{"compound": "La-substituted Al0.67Sc0.33N in the layered hexagonal phase, kept flat, with La at 8.33% cation-site occupancy", "system": "pinned to the wurtzite polymorph's (0001) surface mesh, biaxial in-plane strain of +3%, cation disorder from a single Al28Sc16La4N48 SQS", "method": "r2SCAN+rVV10", "remark": "not checked against measurements", "relative energy (wurtzite film = 0) [meV per formula unit]": 147.3}